Calculated properties

At the r²SCAN ΔSCF on r²SCAN+rVV10 geometries level, a Cl atom (bonded to Ta; Cl-Ta 2.33 Å) of intact adsorbed TaCl5 on amorphous Al2O3 with 7.2 F per nm² (coverage 0.90 per nm²) (remark: its lab check passed, but had no case like this; one small patch, and a learned potential made the glass; the surface is metastable, as it has a lower form; a bond of the surface opens) shows a binding energy Eb of the chlorine 2p3/2 level with respect to the vacuum level of the surface without adsorbates (calibrated to one measured line) of 204.75 eV.
At the GGA-PBEsol level, sodium at the tin position (NaSn) in rutile SnO2 (q = -3) shows a Na-O bond length (2 nearest O atoms) of 2.16 Å, a radial force constant kr between Na and each of its 2 nearest O neighbours of 3.5 eV/Å², a 3rd to 6th shortest Na–O interatomic distance of 2.23 Å and a Na–O stretching force constant for the 3rd to 6th nearest O atoms of 2.4 eV/Å².
At the rev-vdW-DF2//r²SCAN+rVV10 level, the reaction [C6H6N]* + AlMe3 → Me* + [C6H6N]AlMe2* (AlMe3 = trimethylaluminium) at a full inhibitor layer of aniline (bound by aniline → C6H6N* + ½ H2; 1.9 per nm²) on bare Ru(0001) (1.57 nm² cell) (remark: not checked against measurements; a higher saddle may lie on the way; from a constrained structure, not a true saddle) shows a transition-state energy relative to the separated reactants of -0.99 eV and an activation energy from the adsorbed state of 0.32 eV.
According to r²SCAN, an O atom (bonded to 2 In, 1 Ga and 1 Zn; 2.91 Å from the defect) at an O vacancy (charge 0; the missing O was bonded to 3 In; nearest metals In at 1.7 Å, In at 1.8 Å, In at 2.1 Å, Zn at 3.1 Å and In at 3.2 Å) in InGaZnO4 in the amorphous state (remark: not checked against measurements; a learned potential made the glass; with the core hole its sign may differ) has an initial-state O 1s binding energy relative to the average for oxygen in the defect-free film of 0.48 eV and an initial-state O 1s core-level binding energy shift relative to the same atom in the defect-free structure of 0.13 eV.
At the DD-PBE0 on HSE06 geometries level, a carbon self-interstitial (C(i)) in diamond (C) (charge -1, spin 1/2, about C2v symmetry, nucleus: C with 4 C at 1.56 to 1.58 Å, 2.56 Å from the atom with the most spin, mean of 2 alike) shows an isotropic ¹³C hyperfine coupling constant of 9.87 MHz, an axial component b of the carbon-13 hyperfine tensor (A∥ = a + 2b) of 0.91 MHz and a Voronoi atomic spin population ρ of 0.008 electrons.
At the detailed balance with unit sticking on RPBE//rev-vdW-DF2 level, MoOBr3 adsorbed on Mo/Si-terminated tetragonal MoSi2(110) (remark: the same calculation in rev-vdW-DF2 missed its lab check on binding energies) shows a base-10 logarithm of the desorption rate constant in s⁻¹ at 200 °C of -11.6, a base-10 logarithm of the desorption rate constant in s⁻¹ at 300 °C of -6.2 and a base-10 logarithm of the desorption rate constant in s⁻¹ at 400 °C of -2.5.
At the PBE0-D3(BJ) level, the gas-phase reaction Si(OMe)3(OSiH3) → Si(OMe)2(OSiH3) + OMe shows a reactant Si-O distance to the leaving group of 1.626 Å, a sum of Wiberg-Mayer bond orders to the leaving ligand of 0.76, a relaxed stretching force constant of the bond being broken of 489 N/m, a total Bader charge of the departing ligand in the reactant complex of -0.82 e and an electronic dissociation energy to frozen fragments of 513 kJ/mol.
According to HSE06//r²SCAN+rVV10, Si(111), with one Cl on each top Si atom (remark: a thin slab's edges, which may be those of its other face) has a VBM vs. vacuum of -6.24 eV and a CBM energy relative to vacuum of -4.64 eV.